Q: What does ωB97X-D3(BJ) give for the gas-phase abstraction Al(CH3CH(CH3)O)(CH3)2 + F → Al(CH3CH(CH2)O)(CH3)2 + HF?
A: The Hirshfeld charge on the Al in the first product is 0.60 e, the F-H distance (new bond in the second product) is 0.93 Å, the F-H Mayer bond order (new bond in the second product) is 0.97 and the Hirshfeld charge on the F in the second product is -0.22 e.

Task: estimate the ωB97X-D3(BJ) result for the homogeneous gas reaction Al(CH₃)₃ + F → Al(CH₂)(CH₃)₂ + HF (abstraction by F).
Answer: Hirshfeld charge on the Al in the first product 0.56 e, F-H distance (new bond in the second product) 0.93 Å, F-H Mayer bond order (new bond in the second product) 0.97 and Hirshfeld charge on the F in the second product -0.22 e

Task: estimate the ωB97X-D3(BJ) result for the homogeneous gas reaction Al(C₂H₅)₃ + Cl → Al(C₂H₄)(C₂H₅)₂ + HCl (abstraction by Cl).
Answer: Hirshfeld charge on the Al in the first product 0.48 e, Cl-H distance (new bond in the second product) 1.28 Å, Cl-H Mayer bond order (new bond in the second product) 0.99 and Hirshfeld charge on the Cl in the second product -0.13 e